DFT results

Pt2In5 (Cmcm), (010) surface / DFT-PBE / surface energy 0.4 J/m2
(001)-oriented Ca3Y8N9H2 surface (No. 12) / r2SCAN+rVV10 / surface energy 0.9 J/m2
(100)-oriented K2Pd6Sb surface (No. 12) / DFT (r2SCAN) / surface energy 0.7 J/m2
K3Bi4Te8 (R-3m), (01-12) surface, another cut / DFT (r2SCAN) / surface energy 0.2 J/m2
(100)-oriented ScCu3 surface (No. 139) / DFT (r2SCAN) / surface energy 1.5 J/m2
LaPt (P-6m2), (20-21) surface / r2SCAN+rVV10 / surface energy 0.8 J/m2
(010)-oriented RbSi3P3 surface (No. 36) / r2SCAN+rVV10 / surface energy 0.5 J/m2
(0001)-oriented hcp cadmium surface / DFT (r2SCAN) / surface energy 0.3 J/m2; vs measured: Cd (phase not stated): mean surface energy = 0.675 J/m² (563 to 573 K)
PtSiS (P213), (110) surface / DFT (r2SCAN) / surface energy 1.5 J/m2
(100)-oriented tetragonal germanium arsenide surface / r2SCAN+rVV10 / surface energy 0.6 J/m2
(201)-oriented SrPtBe surface (No. 198) / r2SCAN+rVV10 / surface energy 1.1 J/m2
(001)-oriented Y2CuO2I3 surface (No. 129), another cut / r2SCAN+rVV10 / surface energy 0.1 J/m2
(310)-oriented Pt3ThS4 surface (No. 223) / r2SCAN+rVV10 / surface energy 1.0 J/m2
(112)-oriented yttrium nickel borocarbide surface (No. 139), no spin / DFT (r2SCAN) / surface energy 1.7 J/m2
(110)-oriented Li2PtPb surface (No. 216) / r2SCAN+rVV10 / surface energy 0.9 J/m2
AcIr2 (Fd-3m), (111) surface / DFT-PBE / surface energy 1.4 J/m2
Li2ThN2 (P-3m1), (10-12) surface / r2SCAN+rVV10 / surface energy 1.1 J/m2
(0001)-oriented PbTi(BO3)2 surface (No. 148) / r2SCAN+rVV10 / surface energy 0.6 J/m2
(201)-oriented Y2MgNi2 surface (No. 127), no spin / DFT (r2SCAN) / surface energy 1.2 J/m2
(001)-oriented BiTh2N2 surface (No. 139) / DFT (r2SCAN) / surface energy 1.2 J/m2
(0001)-oriented CsPa2As3 surface (No. 164), another cut / DFT-PBE / surface energy 0.6 J/m2
(10-11)-oriented Ba2ScRh3 surface (No. 166), another cut / DFT (r2SCAN) / surface energy 0.5 J/m2
(10-10)-oriented RbAu5 surface (No. 191) / DFT (r2SCAN) / surface energy 0.7 J/m2
(021)-oriented NaPd3H2 surface (No. 65) / r2SCAN+rVV10 / surface energy 0.8 J/m2
(100)-oriented Ca2Pd2Cd surface (No. 127) / r2SCAN+rVV10 / surface energy 1.1 J/m2
(20-1)-oriented tungsten diarsenide surface (No. 12) / DFT (r2SCAN) / surface energy 0.6 J/m2
(01-12)-oriented Sc6F11 surface (No. 166) / r2SCAN+rVV10 / surface energy 0.3 J/m2
(100)-oriented ZrNi4In surface (No. 216) / DFT (r2SCAN) / surface energy 2.1 J/m2
(0001)-oriented Li2Ac3Rh7 surface (No. 160), another cut / DFT (r2SCAN) / surface energy 0.9 J/m2
(111)-oriented YPb3 surface (No. 221) / DFT-PBE / surface energy 0.4 J/m2
ZnSbO2Cl (Cmcm), (010) surface / r2SCAN+D4 / surface energy 0.1 J/m2
(110)-oriented BaCu4Al surface (No. 65) / DFT (r2SCAN) / surface energy 0.8 J/m2